* Cr2MgO4 [Fd-3m], Vac(Cr)^0, μ_Cr at the Cr-rich limit: DFT (r2SCAN) formation energy 6.49 eV
* BiClF3K [Pbca]: G0W0 from r2SCAN (with r2SCAN's spin-orbit coupling added) theoretical least direct gap by G0W0 with spin-orbit coupling 6.79 eV, theoretical excess of the least direct gap over the band gap by G0W0 with spin-orbit coupling 0.12 eV
* CaCu4P2(111) surface [P42/mnm]: DFT (r2SCAN) surface energy 1.04 J/m²
* AgAs2In3Te2 [P-4m2]: hybrid DFT (HSE06) theoretical least direct gap 0.42 eV, theoretical band gap with spin-orbit coupling 0.25 eV